DFT results

intermetallic La₂Mg₁₅In₂ [R-3m, #166] by DFT-r2SCAN -> unscreened Drude plasma frequency ħω_p 3.01 eV, energy of the lowest plasmon mode 10.85 eV, plasmonic quality factor −ε1/ε2 at 633 nm 0.86, solar absorptance at zero transmittance 28 %, VLT (10 nm film) 19 %, bandwidth of hyperbolic dispersion 0.00 eV
intermetallic La₅Co₂Sn [I4/mcm, #140] by DFT-r2SCAN -> total DOS at the Fermi energy calculated with SOC 0.64 per eV per atom